DFT results

[harmonic transition-state theory on optB88-vdW//rev-vdW-DF2] fragmentation of surface-bound Mo(HF)(NH) into surface-bound Mo(NH) and HF on the (001) face of beta-Mo2N terminated by molybdenum and nitrogen (remark: the same calculation in rev-vdW-DF2 missed its lab check on barriers): log10(kf/s⁻¹) at 200 °C = 8.9, log10(kf/s⁻¹) at 300 °C = 9.6, log10(kf/s⁻¹) at 400 °C = 10.1
[ωB97M-V//PBE0-D3(BJ)] gaseous MnCp2 (remark: a ground state's spin is unsure): energy of the doublet relative to the sextet = 0.1 kJ/mol
[HSE06 on r2SCAN geometries] amorphous phase of In-Ga-Zn-O with 1:4:1 cation stoichiometry, In atom (bonded to 5 O; to 6 O without the defect; 3.95 Å from the defect) at an O vacancy holding one H (charge +1; as H on metal; the missing O was bonded to 1 In and 2 Ga; nearest metals Zn at 2.0 Å, In at 2.3 Å, Ga at 2.7 Å, Ga at 3.1 Å and Ga at 3.4 Å) (remark: such values missed their lab check, which had only other elements; a learned potential made the glass; includes a lasting rearrangement of the glass): ¹¹⁵In NMR quadrupolar coupling parameter C_Q = -352 MHz
[HSE06 on r2SCAN geometries] amorphous InGaZnO4 generated with a cooling rate of 270 K/ps, In atom (neighbours O at 2.09, 2.11, 2.18, 2.20 and 2.31 Å; nearest metal Ga at 2.86 Å; 2.78 Å from the defect) at an O vacancy (charge +1; the missing O was bonded to 2 In, 1 Ga and 1 Zn; nearest metals In at 1.9 Å, Zn at 2.3 Å, In at 2.8 Å, Ga at 3.3 Å and Ga at 3.4 Å) (remark: a learned potential made the glass; it may ionize in a larger cell; this form is never the stable one in HSE06): s-like net spin within the atom's PAW radius = 0.004 electrons, p spin population ρp inside the atom's PAW sphere = 0.000 electrons, d spin density integrated over the atom's PAW sphere = 0.000 electrons
[PBE0-D3(BJ)/SMD//B3LYP-D4] oxidation of the Si–H bond in the silicon cluster model Si(SiH3)F2–H by peracetic acid in water, stepwise oxidative pathway, 1 M etchant, 3 added explicit waters (remark: this method missed its lab check; the change with temperature is unreliable): log10 of the reaction rate per bond in 1/s from the Eyring equation at 80 °C with 1 M etchant = 2.9
[r2SCAN on PBEsol geometries] Al2Lu [Fd-3m, No. 227], atomic site-swapping disorder, long-range atomic order 0.76, ordered limit 1, random limit 0: g(EF), electronic density of states per atom at the Fermi level = 0.50 states/(eV atom), total energy per atom referenced to the perfect lattice = 0.165 eV/atom
[HSE06 (partly with r2SCAN force constants) + T-matrix and Boltzmann transport] zincblende boron phosphide [F-43m, No. 216], W dopant on a B site (WB), defect charge -1, carrier-phonon scattering not included (remark: the same calculation in r2SCAN missed its lab check on dopants that give free carriers; from a small supercell, whose images affect the defect strongly): critical defect concentration for a 10% drop in κL at room temperature = 9.2e+17 per cm³, critical defect concentration for a 50% drop in κL at room temperature = 1.7e+19 per cm³
[rev-vdW-DF2//r2SCAN+rVV10] hydrogen-terminated germanium (111) with one Ge-H bond per top-layer atom, etch step (*Ge)3GeF + HF(g) + H2O(g) → (*Ge)2GeF2 + *GeH + H2O(g) (HF breaking the Ge-Ge back bond, with H2O as the proton's relay), periodic slab with a lateral area of 1.25 nm² (remark: not checked against measurements): energy change on co-adsorbing the two unreacted molecules (negative means bound) = -0.91 eV, ΔE (separated reactants → separated products) = 0.35 eV, reaction energy from separated reactants to adsorbed products = 0.06 eV, desorption energy of the gas-phase product = 0.29 eV
[r2SCAN] SnO2 (P42/mnm) with As on 4.17% of the Sn sites (1.1×10²¹ cm⁻³), periodic array of neutral dopants, at the undoped r2SCAN lattice, site symmetry mmm (remark: not checked against measurements): mean radius R1 of the first coordination shell of As = 1.913 Å, d_min(As–NN) = 1.910 Å, longest As nearest-neighbor bond length = 1.919 Å, As off-center displacement = 0.00 Å, avg. NN bond length of the replaced host atom (undoped) = 2.064 Å
[rev-vdW-DF2] bare W(110) surface, ordered monolayer of the carboxylic acid C13H10O2 (R-COOH → RCOO* + ½ H2, R = biphenyl-4-yl), Γ = 3.54 molecules nm⁻², 1/cell (remark: a carboxylate has bent over, and binds through its carbon too): average number of molecule–surface bonds = 6 per molecule, mean O_ads–W_surf bond length = 2.19 Å, mean C_ads–W_surf bond length = 2.46 Å
[r2SCAN] Ga2O3 in the amorphous state, O atom (bonded to 4 Ga; 3.89 Å from the defect) at an O vacancy (charge 0; the missing O was bonded to 3 Ga; nearest metals Ga at 1.5 Å, Ga at 1.7 Å, Ga at 2.2 Å, Ga at 3.3 Å and Ga at 3.5 Å) (remark: not checked against measurements; a learned potential made the glass; with the core hole its sign may differ): O 1s XPS binding energy shift (initial-state approximation) referenced to the mean of all O sites in the defect-free film = 0.69 eV, initial-state O 1s core-level binding energy shift relative to the same atom in the defect-free structure = 0.03 eV
[a collision-limit estimate on ωB97M(2)//PBE0-D3(BJ)] gas-phase reaction SiCl3(OtBu) → SiCl3 + OtBu (remark: not checked against measurements): log10 of the upper-bound first-order rate constant (s⁻¹) in the high-pressure limit at 200 °C = -35.6, log10 of the upper-bound first-order rate constant (s⁻¹) in the high-pressure limit at 300 °C = -25.9, log10 of the upper-bound first-order rate constant (s⁻¹) in the high-pressure limit at 400 °C = -19.1
[HISS] interstitial chlorine in amorphous indium gallium zinc oxide (In:Ga:Zn = 2:2:1), at a site where it rests at charge -1 as a chloride ion, with Cl bonded to Ga at 2.49 Å, In at 2.67 Å, In at 2.82 Å, In at 2.83 Å, Fermi level at the conduction band minimum, against ½Cl2 (remark: a learned potential made the glass; not checked against measurements; one site in one model): formation energy at charge -1 = -2.02 eV
[r2SCAN with spin–orbit coupling] Nb2CS MAX phase, structure optimized with r2SCAN: product of bulk resistivity and electron mean free path for current along a, with constant mean free path = 9.11 ×10⁻¹⁶ Ω m², (ρ₀λ)_c, constant mean free path = 29.8 ×10⁻¹⁶ Ω m², resistivity times electron mean free path (same λ for all states, from the directional mean of the conductivity) = 11.9 ×10⁻¹⁶ Ω m²
[PBE0-D3(BJ)//ωB97X-D3(BJ)] gas-phase dipolar dissociation e⁻ + Mo(CF3)F5 → MoF5⁻ + CF3⁺ + e⁻ (remark: not checked against measurements): minimum energy thermochemically required for the reaction at 0 K = 6.71 eV
[PBEsol ΔSCF on r2SCAN+rVV10 geometries] bare NiSi(010), in the setting Pnma, whose b is the shortest axis, surface Ni atom (bonded to H and 4 Si; 0.1 Å above the adsorbate-free surface's top heavy atom) beside reacted SiH2I2 (split into SiH2 (on Ni and Si), I (on Ni) and I (on Si)), coverage 0.89 per nm² (remark: its lab check passed, but had no case like this; the thin slab distorts; the surface is metastable, as it has a lower form; other products may be lower): Ni 2p3/2 core-level shift with respect to the substrate line = -0.72 eV
[r2SCAN] silica [P3121, No. 152], α-quartz structure, (01-11)[-12-1-3] shear, all other stress components relaxed (remark: the indices depend on the axes' setting, which may be turned 180° about c from the usual one): ΔV/V0 at shear strain γ = 21% = -1.5 %, ΔV/V0 at shear strain γ = 24.5% = -2.6 %, ΔV/V0 at shear strain γ = 28% = -3.5 %, ΔV/V0 at shear strain γ = 31.5% = -4.3 %, ΔV/V0 at shear strain γ = 35% = -5.1 %, ΔV/V0 at shear strain γ = 38.5% = -5.7 %
[PBEsol] rhodium [Fm-3m, No. 225], (100) biaxial tension, equal in-plane strains, zero out-of-plane normal stress (remark: not checked against measurements; in r2SCAN an instability sets in before the peak): theoretical biaxial strength at the first true-stress peak = 25.3 GPa, nominal equibiaxial strain at the stress maximum = 9.5 %
[HSE06] zincblende aluminum phosphide [F-43m, No. 216], S dopant on a P site (SP), defect charge of +1: nearest-neighbor S–Al distance (4 Al atoms) = 2.43 Å, S–Al stretching force constant for the 4 nearest Al neighbors = 2.7 eV/Å²
[rev-vdW-DF2] reaction Si(CH3)3(N(C(CH3)(NCH3))(CH3))* → Si(CH3)2(N(C(CH3)(NCH3))(CH3))* + CH3* on Ru(0001) (remark: not checked against measurements): reaction energy E_rxn, non-interacting separate adsorbates = -1.25 eV
[HSE06 on r2SCAN+rVV10 geometries] polar o-HfO2 co-doped with cation-site Ta (3.12%) and anion-site N (1.56%), stress-free, one SQS (Hf31TaO63N), homogeneous switching, polar layers become spacers and spacers become polar (remark: another path to the same state is lower): calculated band gap Eg (at the transition state) = 5.43 eV
[transition-state theory on rev-vdW-DF2//r2SCAN+rVV10] Si(001)-(2×1), bare except at the reaction site, reaction GeH3* → GeH2* + H* (decomposition of an adsorbed fragment; the group's H moves to a surface Si atom that is three or more bonds from its site, and its Ge atom bonds to a surface Si atom that is two bonds from its site) at the two atoms of one dimer (Si-GeH3 and Si-H), 2.36 nm² slab cell (remark: r2SCAN+rVV10 missed its lab check on barriers; a lower path may exist; its electronic state is in doubt; the path was followed in a higher electronic state): log10[k(400 °C)/s⁻¹] = 7.4, log10[k(600 °C)/s⁻¹] = 8.6, log10[k(800 °C)/s⁻¹] = 9.4, log10[k(1000 °C)/s⁻¹] = 10.0
[HSE06 ΔSCF on r2SCAN+rVV10 geometries] bare, unpassivated (001) surface of the monoclinic polymorph of HfO2, surface Hf atom (bonded to 6 O; 0.9 Å below the adsorbate-free surface's top heavy atom) beside reacted HBr (split into Br (on Hf) and H (on O)), at a coverage of 0.95/nm² (remark: its lab check passed, but had no case like this; the surface is metastable, as it has a lower form; other products may be lower; less sure for a transition metal in a compound): Hf 4f7/2 core-level shift with respect to the substrate line = 0.04 eV
[r2SCAN + T-matrix] 3C-silicon carbide [F-43m, No. 216], H dopant on a C site (HC), q = 0, 1 unpaired e⁻, off-site H (remark: not checked against measurements; leaves out scattering by the defect's spin or reorientation): resonance frequency for phonon scattering = 4.8 THz
[scalar-relativistic r2SCAN] an isolated pair of neutral Cu and Se atoms, lowest electronic state found: E(next) − E(lowest) for the electron configurations found at R = 1.3 Å = 0.84 eV
[r2SCAN] oxygen vacancy in W(110)/a-Al2O3/W(110) stack, within the amorphous Al2O3 layer, d = 8.4 Å from the electrode's outermost plane, interface 2, 3 Al neighbours, 8.8×10¹³ cm^-2 (remark: one site in one model; includes a wider rearrangement of the stack; a lone defect's would differ; not checked against measurements): E^f at EF of the metal electrode, vs. O2 molecules = 6.75 eV, ΔE_scav for O from this site to an interstitial position in the bulk-like part of the electrode (< 0 favourable) = 7.05 eV, O transfer energy from this site to the nearer interface (negative = favourable) = 2.41 eV
[scalar-relativistic ωB97M-V] an isolated pair of neutral C and Os atoms, lowest electronic state found, head-on collision, by centre-of-mass energy (remark: not checked against measurements; lacks spin-orbit coupling, which matters here): classical turning point at 1 eV = 1.285 Å, classical turning point at 3 eV = 1.251 Å, classical turning point at 10 eV = 1.165 Å, classical turning point at 30 eV = 1.029 Å, classical turning point at 100 eV = 0.836 Å
[PBE0-D3(BJ)//ωB97X-D3(BJ)] gas-phase dissociative ionization e⁻ + TaCl4(NEt2) → TaCl4⁺ + NEt2 + 2 e⁻ (remark: not checked against measurements): minimum energy thermochemically required for the reaction at 0 K = 10.35 eV
[HSE06] a-HfO2/a-SiO2 stack (model 2), Hf atom (bonded to 6 O at 1.92 to 2.39 Å; 0.7 Å into the amorphous HfO2 from the interface) in a stack (remark: one small model of the interface): ground-state intrinsic atomic orbital charge q_IAO of Hf = 1.58 e
[LAK] Al_Hf in an amorphous-HfO2 stack with Ti3AlC(001) electrodes on both sides, within the amorphous HfO2 layer, d = 9.1 Å from the electrode's outermost plane, interface 2, 7 O neighbours, 7.2×10¹³ cm^-2 (remark: one site in one model; far spins add noise; not checked against measurements): formation energy at the electrode's Fermi level, against fcc Al and hcp Hf = 0.49 eV
[CCSD(T)//ωB97X-D3(BJ)] the gas-phase dissociative electron attachment e⁻ + CH2FI → CH2F + I⁻ (remark: not checked against measurements): minimum energy thermochemically required for the reaction at 0 K = -0.72 eV
[scalar-relativistic LDA] isolated neutral Rh–Re diatomic system, ΔE = E_pair − ΣE_atom, lowest electronic state identified (remark: not checked against measurements): interatomic potential energy U(r) at r = 0.9 Å = 385.8 eV, interatomic potential energy U(r) at r = 1 Å = 228.8 eV